With transition-state theory on ωB97M-V//r²SCAN+rVV10, we obtain for bis(ethylcyclopentadienyl)ruthenium adsorbed on a full inhibitor layer of HCOOH (bound by HCOOH + OH* → CHO2* + H2O; 4.1 per nm²), less one molecule per cell, on amorphous SiO2 with 4.1 OH per nm² (1.45 nm² cell) (remark: not checked against measurements; one patch of a glass that a learned potential made; the slab has a lower form; with estimated vibrations) an Arrhenius activation energy Ea,des for desorption of the intact molecule, T = 250 °C of 0.84 eV, a decadic logarithm of the molecular desorption rate constant in s⁻¹ at 150 °C of 8.2, a decadic logarithm of the molecular desorption rate constant in s⁻¹ at 250 °C of 10.2 and a decadic logarithm of the molecular desorption rate constant in s⁻¹ at 350 °C of 11.5.